Computed values

InAs, (110) film, about 9 Å thick by HSE06@PBE (remark: doubtful: the k-mesh, or the interpolation on it, may be too coarse) -> electron affinity 3.96 eV
AlBNP in P3m1, (11-20) slab, 7.9-Å-thick slab by PBEsol -> electron affinity 3.57 eV